Simulation summary

formation of solid molybdenum from Mo(CH₂CHCHCH₂)₃(g) and 3 H₂(g) with release of 6 C₂H₄(g)
functional: CCSD(T) with measured sublimation enthalpies
reaction enthalpy at 298 K: -0.50 eV